First-principles data

Crystal  Space group  System  Functional  Remark  Result
Cd$_6$Te$_5$S  P31m  neutral vacancy on the Cd sublattice, Cd-rich  r2SCAN+rVV10  -  E$_{form}$ 2.73 eV
Rh$_2$Ni$_4$Ac$_3$B$_6$C$_3$  I4/mmm  -  r²SCAN  -  magnetic moment per atom 0.00 μB/atom
Be$_3$MgO$_4$  Pmn2$_1$  -  HSE06  -  heat of formation -2.78 eV atom⁻¹
Bi$_4$Sr$_3$O$_9$  P3  -  r2SCAN+rVV10  with most of the surface rearranged  weighted surface energy of the Wulff shape 0.46 J m-2; Wulff area fraction of the main facet family 68 %; degree of flatness of the equilibrium particle shape 1; formation energy ΔE$_f$ for a 5 nm crystallite -1.854 eV atom⁻¹
GaIn$_3$Ge$_{10}$N$_{16}$  P1  -  HSE06  -  computed smallest direct gap 2.36 eV
Mn$_3$Lu$_2$O$_7$  Pnnm  -  HSE06  -  computed smallest direct gap 2.36 eV
GaCa$_3$As$_3$  Pnma  -  G0W0@r2SCAN (with r2SCAN's spin-orbit coupling added)  -  computed direct QP gap (G₀W₀+SOC) 1.27 eV; computed G0W0+SOC direct–fundamental gap difference 0.00 eV
HfMg$_4$O$_6$  C2  -  the study of doping limits (r2SCAN, against HSE06's band edges)  -  VBM-referenced Fermi energy at the hole-doping limit 2.16 eV; depth of the n-type pinning level below the bottom of the conduction band 1.23 eV
Ti$_5$Zr$_4$N$_{10}$  P$\bar{1}$  He interstitial  r²SCAN  -  change in total magnetic moment of the cell on adding one He atom 0.00 μB
AlZn$_2$Zr  P4/mmm  -  GGA-PBEsol  -  density 6.38 g/cm3; density of states at the Fermi energy 0.33 per eV per atom
RaZn2As2  I4/mmm  -  r2SCAN+rVV10  -  magnetic moment per atom 0.00 μB/atom
CuNi16IrO18  P312  -  r2SCAN+U  -  magnetic moment per atom 0.11 μB/atom
FePrGe$_2$O$_7$  P2$_1$/c  -  r2SCAN+U  4f levels left out  computed smallest direct gap 2.95 eV
Nd5NSe4  R-3m  -  r²SCAN  4f levels left out  computed band gap 0.00 eV
Zn$_6$Ba$_4$As$_6$O  P$\bar{4}$m2  -  r2SCAN+rVV10  -  atomic volume 22.9 Å^3/atom
TiMnMg$_2$N$_4$  P2/m  -  GGA-PBEsol  -  atomic volume 9.3 Å^3/atom